{"formula": "otherwise clean Ge(001)-2×1", "case": "reaction SiH2* → SiH* + H* (decomposition of an adsorbed fragment; the group's H moves to a surface Ge atom that is two bonds from its site) bridging the two atoms of one dimer (Ge and Sn), 2.56 nm² cell", "xc": "r2SCAN+rVV10", "remark": "not checked against measurements; the surface rearranged as it relaxed", "energy of the products relative to the reactants [eV]": 0.44}
{"formula": "NiAl(100) slab with one C atom substituted at the Ni site 1.4 Å below its Al-terminated surface", "case": "C displaced from the lattice site after relaxation", "xc": "r2SCAN+rVV10 on rescaled rev-vdW-DF2 geometries", "remark": "the same calculation in rev-vdW-DF2 missed its lab check on pure metals; the clean slab may be magnetic", "substitutional incorporation energy of C from CH4 gas, with 2 H2 released and the displaced Ni placed in ferromagnetic solid Ni [eV]": 2.02}
{"formula": "NbF5 + CH3 → NbF4 + CH3F (abstraction, gas phase)", "xc": "ωB97X-D3(BJ)", "entropy of activation at 298 K and 1 bar (doublet pathway, from separated reactants) [J/(mol K)]": -121.2, "ZPVE term in the enthalpy barrier for the doublet channel with respect to infinitely separated reactants [kJ/mol]": 11.2}
{"formula": "near-interface C dangling bond with three Si back-bonds at SiO2 on both polar faces of 4H-SiC, in model 4", "case": "0.8 Å into the 4H-SiC from interface 2, the C face, (000-1), of 4H-SiC against SiO2, total charge 0, reaction: C• + H2 → C-H + H", "xc": "r2SCAN meta-GGA", "remark": "one path at one site in one model; the same calculation in HSE06 missed its lab check", "EIS relative to neutral DB + H2(g) [eV]": 0.19, "energy of the transition state with respect to the neutral dangling bond plus free H2 [eV]": 0.60, "energy of the final state with respect to the neutral dangling bond plus free H2 [eV]": 0.30, "reaction energy from isolated reactants to isolated products [eV]": 0.29}